Computed values

- amorphous In2O3, In atom (bonded to 5 O; 3.76 Å from the defect) at an O vacancy holding two H (charge 0; as two H on metals; the missing O was bonded to 4 In; nearest metals In at 2.0 Å, In at 2.1 Å, In at 2.9 Å, In at 3.2 Å and In at 3.6 Å): LAK on r2SCAN geometries (remark: such values missed their lab check, which had only other elements; a learned potential made the glass; the structure isn't a minimum in HSE06) ¹¹⁵In NMR quadrupolar coupling parameter C_Q 229 MHz
- melt-quenched amorphous InGaZnO4 (quench rate 270 K/ps), In atom (bonded to 6 O; 3.48 Å from the defect) at an O vacancy holding one H (charge -1; as H on metal; the missing O was bonded to 1 In, 1 Ga and 2 Zn; nearest metals Ga at 1.9 Å, Zn at 2.4 Å, Zn at 2.5 Å, In at 2.9 Å and Ga at 3.4 Å): DFT-r2SCAN (remark: such values missed their lab check, which had only other elements; a learned potential made the glass; it may ionize in a larger cell; metals trap two of the electrons, and in HSE06 such forms are almost never as stable as charge +1; the sign means little, as η is near 1) ¹¹⁵In NMR quadrupolar coupling parameter C_Q 152 MHz, quadrupolar asymmetry 0.93
- amorphous mixed oxide of indium, gallium and zinc in the atomic proportions 5:1:3, In atom (bonded to 5 O; to 6 O without the defect; 3.48 Å from the defect) at interstitial H (charge -1; as H on metal; nearest metals In at 1.8 Å, Zn at 1.9 Å, In at 2.3 Å, Ga at 2.5 Å and Zn at 3.4 Å): HSE06 on r2SCAN geometries (remark: such values missed their lab check, which had only other elements; a learned potential made the glass; usually not the lowest form at this charge) ¹¹⁵In NMR quadrupolar coupling parameter C_Q 166 MHz
- amorphous mixed oxide of indium, gallium and zinc in the atomic proportions 4:2:3, In atom (with a share of the trapped electrons; neighbours O at 2.17, 2.25, 2.28 and 2.53 Å; nearest metal In at 3.10 Å; 3.25 Å from the defect) at an O vacancy (charge 0; the missing O was bonded to 2 In and 2 Zn; nearest metals In at 2.1 Å, Zn at 2.1 Å, Zn at 2.6 Å, In at 3.2 Å and In at 3.5 Å): LAK on r2SCAN geometries (remark: such values missed their lab check, which had only other elements; a learned potential made the glass; it may ionize in a larger cell; includes a lasting rearrangement of the glass) ¹¹⁵In NMR quadrupolar coupling parameter C_Q -287 MHz, quadrupolar asymmetry 0.44
- amorphous mixed oxide of indium, gallium and zinc in the atomic proportions 2:1:2, In atom (bonded to 5 O; to 6 O without the defect; 1.98 Å from the defect) at an O vacancy (charge 0; the missing O was bonded to 1 In, 1 Ga and 1 Zn; nearest metals Ga at 1.6 Å, Zn at 1.6 Å, In at 2.0 Å, In at 3.5 Å and Ga at 3.6 Å): DFT-r2SCAN (remark: such values missed their lab check, which had only other elements; a learned potential made the glass; the sign means little, as η is near 1) ¹¹⁵In NMR quadrupolar coupling parameter C_Q -173 MHz, quadrupolar asymmetry 0.99
- amorphous mixed oxide of indium, gallium and zinc in the atomic proportions 1:3:2, In atom (bonded to 5 O; 3.99 Å from the defect) (the lower in coupling of 2 such) at an O vacancy (charge +2; the missing O was bonded to 2 In, 1 Ga and 1 Zn; nearest metals Ga at 2.1 Å, In at 2.3 Å, Zn at 2.5 Å, In at 2.7 Å and Ga at 3.6 Å): LAK on r2SCAN geometries (remark: such values missed their lab check, which had only other elements; a learned potential made the glass; includes a lasting rearrangement of the glass) ¹¹⁵In NMR quadrupolar coupling parameter C_Q -282 MHz
- amorphous mixed oxide of indium, gallium and zinc in the atomic proportions 1:1:2, In atom (bonded to 6 O; 3.65 Å from the defect) at an O vacancy (charge +2; the missing O was bonded to 1 In and 3 Zn; nearest metals In at 2.1 Å, Zn at 2.3 Å, Zn at 2.5 Å, Zn at 2.8 Å and Ga at 3.4 Å): HSE06 on r2SCAN geometries (remark: such values missed their lab check, which had only other elements; a learned potential made the glass) ¹¹⁵In NMR quadrupolar coupling parameter C_Q -303 MHz
- amorphous mixed oxide of indium, gallium and zinc in the atomic proportions 10:1:1, In atom (bonded to 6 O at 2.10 to 2.41 Å), quenched sample no. 3, free of defects: r2SCAN with semicore states (remark: such values missed their lab check, which had only other elements; a learned potential made the glass) ¹¹⁵In NMR quadrupolar coupling parameter C_Q 254 MHz
- amorphous In-Ga-Zn oxide (In:Ga:Zn = 5:1:6), In atom (bonded to 6 O at 2.07 to 2.35 Å), defect-free, quenched sample 2: DFT-r2SCAN (remark: such values missed their lab check, which had only other elements; a learned potential made the glass) ¹¹⁵In NMR quadrupolar coupling parameter C_Q -218 MHz, quadrupolar asymmetry 0.86
- amorphous mixed oxide of indium, gallium and zinc in the atomic proportions 4:1:1, In atom (bonded to 5 O; 3.92 Å from the defect) at an O vacancy (charge +2; the missing O was bonded to 2 In and 1 Ga; nearest metals In at 2.1 Å, In at 2.2 Å, Ga at 2.2 Å, In at 3.2 Å and In at 3.9 Å): DFT-r2SCAN (remark: such values missed their lab check, which had only other elements; a learned potential made the glass) ¹¹⁵In NMR quadrupolar coupling parameter C_Q 247 MHz, quadrupolar asymmetry 0.60
- amorphous In-Ga-Zn oxide (In:Ga:Zn = 3:2:1), In atom (bonded to 5 O; to 6 O without the defect; 2.28 Å from the defect) at an O vacancy (charge 0; the missing O was bonded to 3 In and 1 Ga; nearest metals Ga at 1.4 Å, In at 1.8 Å, In at 2.3 Å, In at 2.9 Å and Ga at 3.7 Å): DFT-r2SCAN (remark: such values missed their lab check, which had only other elements; a learned potential made the glass; the structure isn't a minimum in HSE06) ¹¹⁵In NMR quadrupolar coupling parameter C_Q -212 MHz, quadrupolar asymmetry 0.46
- amorphous mixed oxide of indium, gallium and zinc in the atomic proportions 1:1:4, In atom (bonded to 5 O at 2.05 to 2.15 Å), quenched sample no. 1, free of defects: LAK on r2SCAN geometries (remark: such values missed their lab check, which had only other elements; a learned potential made the glass) ¹¹⁵In NMR quadrupolar coupling parameter C_Q 206 MHz
- amorphous In-Ga-Zn oxide (In:Ga:Zn = 2:3:1), In atom (bonded to 5 O; 2.93 Å from the defect) at interstitial H (charge +1; as a hydroxyl; nearest metals In at 2.7 Å, In at 2.8 Å, In at 2.9 Å, In at 2.9 Å and In at 3.0 Å): LAK on r2SCAN geometries (remark: such values missed their lab check, which had only other elements; a learned potential made the glass; the sign means little, as η is near 1) ¹¹⁵In NMR quadrupolar coupling parameter C_Q -67 MHz
- a-In-Ga-O (cation ratio In:Ga = 2:1), In atom (bonded to 5 O at 2.02 to 2.22 Å), quenched sample no. 1, free of defects: LAK on r2SCAN geometries (remark: such values missed their lab check, which had only other elements; a learned potential made the glass) ¹¹⁵In NMR quadrupolar coupling parameter C_Q 282 MHz
- amorphous mixed oxide of indium, gallium and zinc in the atomic proportions 2:1:3, In atom (bonded to 5 O; 3.75 Å from the defect) at an O vacancy holding one H (charge -1; as H on metal; the missing O was bonded to 1 In, 2 Ga and 1 Zn; nearest metals Ga at 1.3 Å, In at 1.7 Å, Zn at 2.7 Å, Ga at 3.1 Å and Zn at 3.3 Å): DFT-r2SCAN (remark: such values missed their lab check, which had only other elements; a learned potential made the glass; metals trap two of the electrons, and in HSE06 such forms are almost never as stable as charge +1) ¹¹⁵In NMR quadrupolar coupling parameter C_Q -168 MHz, quadrupolar asymmetry 0.83
- amorphous In-Zn oxide (In:Zn = 5:1), In atom (bonded to 6 O at 2.06 to 2.36 Å), defect-free, quenched sample 1: DFT-r2SCAN (remark: such values missed their lab check, which had only other elements; a learned potential made the glass) ¹¹⁵In NMR quadrupolar coupling parameter C_Q -259 MHz, quadrupolar asymmetry 0.57
- amorphous mixed oxide of indium, gallium and zinc in the atomic proportions 2:1:1, In atom (bonded to 5 O; 2.79 Å from the defect) at interstitial H (charge -1; as a hydroxyl; nearest metals Zn at 2.5 Å, Zn at 2.6 Å, In at 2.6 Å, In at 2.8 Å and Ga at 2.8 Å): LAK on r2SCAN geometries (remark: such values missed their lab check, which had only other elements; a learned potential made the glass; metals trap two of the electrons, and in HSE06 such forms are almost never as stable as charge +1; includes a lasting rearrangement of the glass) ¹¹⁵In NMR quadrupolar coupling parameter C_Q 250 MHz
- amorphous mixed oxide of indium, gallium and zinc in the atomic proportions 1:2:1, In atom (bonded to 5 O and 1 H; to 6 O without the defect; 2.17 Å from the defect) at interstitial H (charge -1; as H on metal; nearest metals Zn at 1.6 Å, In at 2.2 Å, Ga at 2.2 Å, Ga at 3.3 Å and Zn at 3.6 Å): LAK on r2SCAN geometries (remark: such values missed their lab check, which had only other elements; a learned potential made the glass; usually not the lowest form at this charge; includes a lasting rearrangement of the glass) ¹¹⁵In NMR quadrupolar coupling parameter C_Q 287 MHz
- a-In-Zn-O (cation ratio In:Zn = 1:3), In atom (bonded to 6 O at 2.08 to 2.43 Å), quenched sample no. 3, free of defects: r2SCAN with semicore states (remark: such values missed their lab check, which had only other elements; a learned potential made the glass) ¹¹⁵In NMR quadrupolar coupling parameter C_Q 308 MHz
- amorphous mixed oxide of indium, gallium and zinc in the atomic proportions 3:1:1, In atom (bonded to 5 O at 2.05 to 2.29 Å), quenched sample no. 1, free of defects: r2SCAN with semicore states (remark: such values missed their lab check, which had only other elements; a learned potential made the glass) ¹¹⁵In NMR quadrupolar coupling parameter C_Q 153 MHz
- a-In-Ga-O (cation ratio In:Ga = 3:1), In atom (bonded to 5 O at 2.06 to 2.28 Å), quenched sample no. 3, free of defects: DFT-r2SCAN (remark: such values missed their lab check, which had only other elements; a learned potential made the glass) ¹¹⁵In NMR quadrupolar coupling parameter C_Q -234 MHz, quadrupolar asymmetry 0.51
- a-In-Zn-O (cation ratio In:Zn = 1:1), In atom (bonded to 5 O; to 6 O without the defect; 2.60 Å from the defect) at an O vacancy (charge +2; the missing O was bonded to 3 In and 1 Zn; nearest metals In at 2.1 Å, Zn at 2.5 Å, In at 2.6 Å, In at 2.6 Å and In at 3.5 Å): HSE06 on r2SCAN geometries (remark: such values missed their lab check, which had only other elements; a learned potential made the glass; includes a lasting rearrangement of the glass) ¹¹⁵In NMR quadrupolar coupling parameter C_Q -218 MHz
- amorphous In-Ga-Zn oxide (In:Ga:Zn = 3:1:2), In atom (with a share of the trapped electrons; neighbours O at 2.11, 2.17 and 2.30 Å; nearest metal In at 2.82 Å; 3.38 Å from the defect) at interstitial H (charge -1; as a hydroxyl; nearest metals Zn at 2.2 Å, In at 2.5 Å, In at 2.7 Å, Ga at 3.3 Å and Ga at 3.3 Å): LAK on r2SCAN geometries (remark: such values missed their lab check, which had only other elements; a learned potential made the glass; the structure isn't a minimum in HSE06; it may ionize in a larger cell; metals trap two of the electrons, and in HSE06 such forms are almost never as stable as charge +1; includes a lasting rearrangement of the glass) ¹¹⁵In NMR quadrupolar coupling parameter C_Q 329 MHz, quadrupolar asymmetry 0.89